First-principles data

- Bi<sub>3</sub>SbTe<sub>6</sub>, 2D slab: GGA-PBEsol unit-cell edge length a 4.307 Å, b lattice parameter 7.478 Å, avg. NN distance r<sub>NN</sub> 3.037 Å, separation of the outermost nuclei along the surface normal 7.483 Å, shortest center-to-vertex distance in the Sb coordination polyhedron 2.943 Å, longest Sb bond length in the first coordination shell 3.187 Å